formula  system  functional  remark  result
In-Ga-Zn oxide (amorphous, 1:2:1 metal atomic ratio)  O atom (bonded to 1 In and 2 Ga; 2.96 Å from the defect) at an O vacancy (charge +2; the missing O was bonded to 1 In, 1 Ga and 1 Zn; nearest metals Zn at 2.4 Å, Ga at 2.8 Å, In at 2.9 Å, Ga at 3.1 Å and Ga at 3.2 Å)  LAK on r2SCAN geometries  such values missed their lab check; a learned potential made the glass  C_Q (e²qQ/h) of ¹⁷O 5.56 MHz
In-Ga-Zn oxide (amorphous, 1:4:1 metal atomic ratio)  O atom (bonded to 3 Ga; 3.73 Å from the defect) at interstitial H (charge -1; as a hydroxyl; nearest metals Ga at 2.3 Å, Ga at 2.5 Å, Ga at 2.5 Å, Ga at 2.9 Å and In at 3.3 Å)  r²SCAN  such values missed their lab check; a learned potential made the glass; metals trap two of the electrons, and in HSE06 such forms are almost never as stable as charge +1; includes a lasting rearrangement of the glass  C_Q (e²qQ/h) of ¹⁷O 5.42 MHz; quadrupolar asymmetry parameter η_Q 0.28